DFT results

MgZnSeTe [R3m], -0.8% biaxial strain in the (0001) plane | MGGAC | theoretical direct band gap 3.070 eV
rhombohedral Hf₂N₂Nb [R3m] | r2SCAN meta-GGA | formation energy per atom -1.25 eV atom⁻¹
tetragonal ordered CuGa₀.₅Al₀.₅S₂ [I4̄] | DFT (PBEsol) | volume per atom 18.2 Å³ per atom
trigonal BiNa₃Nb₂O₉ [P3̄m1] | r2SCAN meta-GGA | formation energy per atom -2.18 eV atom⁻¹